Simulation summary

Compound, Space group, Case, Method, Remark, Result
Zr4CdGa, I422, +2% uniaxial strain along [110], rev-vdW-DF2, -, DOS within ~0.2 eV of EF 1.030 states/eV per atom
YSc2In3, P4/mmm, -, HSE, -, DOS within ~0.2 eV of EF 0.473 states/eV per atom
PtIr2Cu3, "P-6m2, no. 187", -, HSE, -, DOS within ~0.2 eV of EF 0.592 states/eV per atom
RhAg4, "I4/m, no. 87", uniaxial strain ε = -2.4% along [001], MS0, -, DOS within ~0.2 eV of EF 0.483 states/eV per atom; strain energy per atom 1.978 meV atom⁻¹; applied uniaxial stress (σ > 0 for tension) -1.498 GPa
TiCuAl3, "I4mm, no. 107", -, mBEEF, "doubtful: the average over energy may be far from the value at the Fermi level itself, and can even change the other way", DOS within ~0.2 eV of EF 0.363 states/eV per atom
Sc2TiRh3, P4/mmm, -, SCAN+rVV10, -, DOS within ~0.2 eV of EF 0.639 states/eV per atom
Au2CuIn, I4/mmm, -, r²SCAN, -, DOS within ~0.2 eV of EF 0.264 states/eV per atom; ⟨vF⟩ 13.95 10⁵ m/s; Drude plasma energy ħω_p averaged over directions 8.966 eV; ωp (basal plane) 8.754 eV; ωp ∥ c 9.377 eV; (ρλ)_avg over directions 8.509 10⁻¹⁶ Ω m²
TaNiRhZn, I-4m2, on the lattice of TaIrRhZn, HSE, -, DOS within ~0.2 eV of EF 0.433 states/eV per atom; spin polarization ratio near the Fermi energy 30.86 %; maximum local spin moment 0.610 μB
CaAg2, "Imma, no. 74", "(010) biaxial strain, ε = -1.5%", DFT-LDA, -, DOS within ~0.2 eV of EF 0.371 states/eV per atom; strain energy per atom 4.660 meV atom⁻¹; half-trace of the in-plane stress tensor (compression negative) -2.446 GPa
TaPd2, Immm, "-2.25% uniaxial strain along [001], other dimensions held", GGA-PBEsol, -, DOS within ~0.2 eV of EF 0.573 states/eV per atom; ⟨vF⟩ 5.347 10⁵ m/s; strain energy per atom 9.952 meV atom⁻¹; applied uniaxial stress (σ > 0 for tension) -9.707 GPa
MnPt2Ga, "Fm-3m, no. 225", -, HSEsol, -, DOS within ~0.2 eV of EF 0.366 states/eV per atom; spin polarization ratio near the Fermi energy -14.25 %; maximum local spin moment 4.284 μB
TiMn2Ga, "Fm-3m, no. 225", "(001) biaxial strain, ε = -1.2%", r2SCAN+rVV10, doubtful, DOS within ~0.2 eV of EF 0.747 states/eV per atom; ⟨vF⟩ 3.929 10⁵ m/s; spin polarization ratio near the Fermi energy -21.42 %; maximum local spin moment 3.125 μB; strain energy per atom 1.635 meV atom⁻¹; half-trace of the in-plane stress tensor (compression negative) -1.265 GPa
NbSnS2Se2, P-3m1, +1.2% biaxial strain in the (0001) plane, r2SCAN+D3(BJ), -, DOS within ~0.2 eV of EF 0.376 states/eV per atom; strain energy per atom 3.227 meV atom⁻¹; half-trace of the in-plane stress tensor (compression negative) 1.893 GPa
BaNi3, "R-3m, no. 166", -, r²SCAN, -, DOS within ~0.2 eV of EF 0.813 states/eV per atom; ⟨vF⟩ 3.167 10⁵ m/s
SrIrGe2, "R-3m, no. 166", -, GGA-PBEsol, -, DOS within ~0.2 eV of EF 0.590 states/eV per atom; ⟨vF⟩ 4.142 10⁵ m/s
TiPd2Cd, P4/mmm, on the lattice of TiPd2In, r²SCAN, -, DOS within ~0.2 eV of EF 0.864 states/eV per atom; ⟨vF⟩ 3.146 10⁵ m/s; Drude plasma energy ħω_p averaged over directions 4.467 eV; ωp (basal plane) 4.541 eV; ωp ∥ c 4.315 eV; (ρλ)_avg over directions 10.32 10⁻¹⁶ Ω m²
TaSi, "I41/amd, no. 141", in the unit cell of TaAl, MS2, -, DOS within ~0.2 eV of EF 0.755 states/eV per atom; ⟨vF⟩ 4.358 10⁵ m/s
ZrCu6Al, "P4/mmm, no. 123", -, rSCAN, -, DOS within ~0.2 eV of EF 0.523 states/eV per atom
LaAg3Ga, "I4mm, no. 107", -, GGA-PBEsol, -, DOS within ~0.2 eV of EF 0.655 states/eV per atom; Hill-averaged shear modulus GH 14.25 GPa; E_Hill 40.40 GPa; c11 82.65 GPa; c12 75.80 GPa; c13 82.57 GPa
Rb2NbF4, "I4/mmm, no. 139", in the unit cell of Cs2NbF4, GGA-PBEsol, -, DOS within ~0.2 eV of EF 0.852 states/eV per atom
NbV2C, "Cmcm, no. 63", -, mBEEF, -, DOS within ~0.2 eV of EF 0.472 states/eV per atom
NbWSiP, "Imm2, no. 44", -, GGA-PBEsol, -, DOS within ~0.2 eV of EF 0.168 states/eV per atom; ⟨vF⟩ 3.757 10⁵ m/s; Hill-averaged shear modulus GH 114.8 GPa; E_Hill 292.4 GPa; Drude plasma energy ħω_p averaged over directions 2.102 eV; (ρλ)_avg over directions 58.43 10⁻¹⁶ Ω m²
MgScHf, "P3m1, no. 156", -, optPBE-vdW, -, DOS within ~0.2 eV of EF 1.012 states/eV per atom; ⟨vF⟩ 1.883 10⁵ m/s; Drude plasma energy ħω_p averaged over directions 2.353 eV; ωp (basal plane) 2.586 eV; ωp ∥ c 1.799 eV; (ρλ)_avg over directions 21.12 10⁻¹⁶ Ω m²
Ti6Ga2C, P4/mmm, +1% uniaxial strain along [001], DFT-LDA, -, DOS within ~0.2 eV of EF 1.037 states/eV per atom; strain energy per atom 0.577 meV atom⁻¹; applied uniaxial stress (σ > 0 for tension) 1.425 GPa